{"formula": "moissanite-6H (SiC)", "xc": "DFT-HSE06", "unit-cell edge length a [Å]": 3.074, "lattice parameter c [Å]": 15.08, "mass density [g/cm³]": 3.238, "nearest-neighbor distance averaged over all atoms [Å]": 1.882, "measured": "a = 3.08, c = 15.1 Å (6H, 300 K), density = 3.2 g/cm³ (α (6H))"}